Al2CuNi3 [P4/mmm], (101) slab, film thickness 8.2 Å by v2-sregTM -> near-Fermi-level density of states (DOS, window half-width ≈ 0.2 eV) 0.561 states/eV per atom
Ca4Zn3Sn [R-3m] by PBEsol -> near-Fermi-level density of states (DOS, window half-width ≈ 0.2 eV) 0.686 states/eV per atom, Hill shear modulus 20.70 GPa, E_Hill 52.65 GPa, stiffness matrix element C11 75.65 GPa, stiffness matrix element C12 26.49 GPa, stiffness matrix element C13 14.56 GPa
ScAsTe [P4/nmm], (100) slab, film thickness 9.7 Å by r2SCAN+SOC -> near-Fermi-level density of states (DOS, window half-width ≈ 0.2 eV) 0.435 states/eV per atom
Mn3Sr2As2O2 [I4/mmm], (100) slab, film thickness 5.8 Å by vdW-DF -> near-Fermi-level density of states (DOS, window half-width ≈ 0.2 eV) 0.526 states/eV per atom, spin polarisation near the Fermi level -45.80 %, largest local magnetic moment (spin contribution) 4.115 μ_B
PdRu3Zr2Si3 [Amm2], (010) slab, film thickness 16.3 Å by r2SCAN -> near-Fermi-level density of states (DOS, window half-width ≈ 0.2 eV) 0.517 states/eV per atom
VHf3NbC5 [Imm2], (010) surface, 4.5 Å film by rev-vdW-DF2 (remark: doubtful) -> near-Fermi-level density of states (DOS, window half-width ≈ 0.2 eV) 0.441 states/eV per atom
Nb3Au2, (110) film, about 10 Å thick, with Ti for the outermost Nb by r2SCAN -> near-Fermi-level density of states (DOS, window half-width ≈ 0.2 eV) 0.793 states/eV per atom, spin polarisation near the Fermi level 0.41 %, largest local magnetic moment (spin contribution) 1.401 μ_B
Ga5Co2La [Immm], (010) slab, film thickness 17.1 Å by HSE03 -> near-Fermi-level density of states (DOS, window half-width ≈ 0.2 eV) 0.396 states/eV per atom